DFT results

- Mo13O33 (P1): r2SCAN+U D_calc 4.77 g/cm3, signed distance to the hull of all other phases (positive above) 45 meV/atom
- Fe2Ta4N (Fd-3m), (111) surface plane: r2SCAN surface energy γ 2.71 J m-2
- Cu3IrY2 (P2_1/m), no spin: r2SCAN computed band gap E_g 0.00 eV
- titanium trisulphide (P2_1/m): the study of doping limits (r2SCAN+rVV10, against HSE06's band edges) n-type dopability limit below the conduction-band minimum (CBM) -0.94 eV, p-type dopability limit above the valence band edge -0.74 eV
- Ca8In15AsO32 (R-3m), no spin: r2SCANh computed band gap E_g 2.06 eV
- Ba5Ti2N6 (P-1), (001) surface: r2SCAN surface energy γ 0.48 J m-2
- chalcopyrite MgSiP2 (I-42d): RPBE (remark: −0.33 eV on another face) RPBE ΔE_ads(*H) 0.22 eV
- thallium hexafluorogermanate (P-3m1): r2SCAN depth of the in-gap state of the self-trapped hole 3.28 eV, STH binding energy 1.383 eV
- KTaO3 (Pm-3m), (100) surface: r2SCAN surface energy γ 0.93 J m-2
- Li2GeVO5 (P4/nmm): r2SCAN+U (remark: the magnetic order is undecided) net magnetization 0.00 Bohr magnetons per atom
- ordered ZnTe0.2Se0.8 (R3m): r2SCAN net magnetization 0.00 Bohr magnetons per atom
- selenium(VI) fluoride (R-3): optB86b-vdW computed band gap E_g 4.00 eV
- NiTaB (Cmcm): r2SCAN E_ads(F) from r2SCAN -1.04 eV
- BiPbTl2 (P4mm), (111) surface plane: PBEsol surface energy γ 0.39 J m-2
- RhSbAs (P2_1/c): r2SCAN B_0 131 GPa
- dipotassium ditungstate (P2_1/c): r2SCAN separation between the self-trapped electron level and the bottom of the conduction band 1.38 eV, E_ST (electron) 0.43 eV
- Y3Ga5O12 (Ia-3d): r2SCAN surface energy of the most stable (001) termination 1.445 J m-2
- SnAu2HgSeS3 (Cm): r2SCAN+rVV10 net magnetization 0.00 Bohr magnetons per atom
- BiCu8Mg4Ge4Te15 (Cm): HSEsol computed band gap E_g 0.00 eV
- Tl3S4 (R-3m), (0001) surface: r2SCAN+rVV10 workfunction 6.00 eV
- NaBa7W8O32 (I-4), (112) surface: r2SCAN surface energy γ 0.52 J m-2
- Ruddlesden-Popper Al2La2SrO7, interstitial chlorine atom (Cl_i): the study of a defect (r2SCAN, against HSE06's band edges) defect formation energy E_f (E_F at midgap, most favorable chemical potentials) 4.63 eV, mid-gap formation enthalpy ΔH_f of the Cl interstitial (Δμ_Cl = 0 relative to the element) 2.75 eV
- TiScAs (P4/nmm): r2SCAN (remark: the magnetic order is undecided) net magnetization 0.00 Bohr magnetons per atom
- SnPt2Y (P6_3/mmc): r2SCAN B_0 141 GPa